Crystal & System & Functional & Remark & Result \\
\hline
GaAs(110) (clean surface) & Pt atom (bonded to 4 C, and to As of the surface) of intact adsorbed Pt(MeCp)Me3, surface concentration Γ = 0.74 nm⁻² & PBEsol ΔSCF on r²SCAN+rVV10 geometries & not checked against measurements; partly dissociated, with a bond stretched by over 18%; less sure for a transition metal in a compound & core-level Pt 4f7/2 binding-energy shift (relative to Pt bonded to 8 C in gaseous Pt(MeCp)Me3) -0.76 eV \\
clean c-TaN(100) with a distorted structure & Pt atom (bonded to 4 C, and to Ta of the surface) of intact adsorbed Pt(MeCp)Me3, surface concentration Γ = 0.65 nm⁻² & RPBE ΔSCF on r²SCAN+rVV10 geometries & not checked against measurements; the thin slab distorts; the surface is metastable, as it has a lower form; partly dissociated, with a bond stretched by over 18%; the slab is probably too thin, so it may be 0.4 eV off; less sure for a transition metal in a compound & core-level Pt 4f7/2 binding-energy shift (relative to Pt bonded to 8 C in gaseous Pt(MeCp)Me3, after adding the adsorbate-free surface's work function) -2.66 eV \\